Computed values

compound  space group  system  theory  remark  result
ZrAuCuSn  F-43m, No. 216  -  rev-vdW-DF2  doubtful: it includes the strain energy of another functional's geometry  formation enthalpy -0.24 eV per atom
PdAlO2  R-3m, No. 166  -  BEEF-vdW  -  formation enthalpy -2.05 eV per atom
ordered In0.25Al0.75P0.5Sb0.5  R3m, No. 160  +1.5% biaxial (0001) strain at constant perpendicular cell length  r²SCAN0  -  computed band gap 1.97 eV
Ba2Nb2O7  C2/m, No. 12  P = 4 GPa  r²SCANh  -  computed band gap 5.16 eV